First-principles data

formula, system, method, remark, result
Sn_Ga-F complex near the a-Al₂O₃/a-InGaZnO₄ interface, "z = 0.6 Å into amorphous InGaZnO₄, with z = 0 at interface 1", HISS, one site in one model; includes a wider rearrangement of the stack; not checked against measurements, "Eb(F) at constant q = +1 (vs. free F atom, Eb > 0 means bound) 0.81 eV; binding energy of F relative to a free F atom (positive if bound), Fermi level at the VBM of amorphous InGaZnO₄ 2.76 eV"
F-decorated O vacancy near the interface of amorphous SiO₂ on amorphous InGaZnO₄ (interface model 2), "z = 1.7 Å into amorphous SiO₂, with z = 0 at interface 1", DFT-r2SCAN, one site in one model; a nearby site is lower; a lower state of another sort isn't counted; includes a wider rearrangement of the stack; not checked against measurements, "Eb(F) at constant q = +1 (vs. free F atom, Eb > 0 means bound) 6.67 eV"